DFT results

Task: estimate the r²SCAN ΔSCF on r²SCAN+rVV10 geometries result for a surface Hf atom (bonded to 6 O, and to Cl of the adsorbate; 1.3 Å below the adsorbate-free surface's top heavy atom; one of 3 alike) beside the adsorbed product of the step TiCl3* → TiCl2* + Cl* (earlier: TiCl4 dissociates at its bond to Cl) on bare monoclinic HfO2(-111) (coverage 0.76 per nm²) (remark: its lab check passed, but had no case like this; the product may have lower forms; less sure for a transition metal in a compound).
Answer: Hf 4f7/2 CLS relative to the substrate component 0.28 eV, Hf 4f7/2 initial-state shift vs. the substrate line 0.25 eV and screening component of the substrate-referenced hafnium 4f7/2 binding-energy shift 0.03 eV